DFT results

* InGaZnO4 in the amorphous phase, Ga atom (bonded to 4 O at 1.81 to 1.90 Å) (the higher in coupling of 2 such), quenched, defect-free, sample ID 5: LAK on r²SCAN geometries (remark: such values missed their lab check; a learned potential made the glass) C_Q(⁷¹Ga) 17.4 MHz